Computed values

(11-20) 180° domain wall in wurtzite Ga0.750Sc0.250N, armchair inversion domain boundary, single random configuration of 240 sites
functional: PBEsol on r2SCAN+rVV10 geometries
remark: not checked against measurements
γDW: 270 mJ/m²
mean barrier for uniform one-step translation of the domain wall without kinks or nuclei: 198 mJ/m²

monoclinic HfO2 (P21/c), Sr on Hf's site, net spin 0 μB at charge 0 and 1 μB at charge -1, in a metastable form at charge 0
functional: r²SCAN
remark: one charge is never the lowest (negative U)
mass-weighted displacement ΔQ between charge states 0 and -1: 5.22 amu^½ Å
maximum atomic displacement between charge states 0 and -1: 0.53 angstrom